First-principles data

AlH(CH<sub>3</sub>)<sub>2</sub>Cl* dissociation to AlH(CH<sub>3</sub>)<sub>2</sub>* + Cl* on the NiAl(110) surface exposing both Al and Ni by rev-vdW-DF2 (remark: this method missed its lab check) → forward barrier E<sub>a</sub>,fwd, referenced to the adsorbed reactant 0.36 eV